Computed values

A surface Pt atom (bonded to 9 Pt, and to Mo of the adsorbate; level with the adsorbate-free surface's top heavy atom; one of 2 alike) beside the adsorbed product of the step MoO2Cl* → MoO2* + Cl* (earlier: MoO2Cl2 dissociates at its bond to Cl) on adsorbate-free Pt (111) facet (0.94 nm⁻² coverage) was studied in PBEsol ΔSCF on r2SCAN+rVV10 geometries (remark: its lab check passed, but had no case like this; the program warned about the relaxation's electronic state; the product may have lower forms), where its Pt 4f7/2 binding energy (referenced to the Fermi level, calibrated to one measured line) equals 70.67 eV and its Pt 4f7/2 CLS relative to the substrate component equals -0.39 eV. A Pt atom (bonded to 4 C, and to 2 Si of the surface) of intact adsorbed Pt(MeCp)Me3 on clean C54-TiSi2(001) (0.64 nm⁻² coverage) was studied in PBEsol ΔSCF on r2SCAN+rVV10 geometries (remark: its lab check passed, but had no case like this; the thin slab distorts; the surface is metastable, as it has a lower form; partly dissociated, with a bond stretched by over 18%; its calibration, in a metal, may not carry over; at best metastable, as a reacted form is lower; less sure for a transition metal in a compound), where its Pt 4f7/2 binding energy (referenced to the Fermi level, calibrated to one measured line) equals 72.87 eV.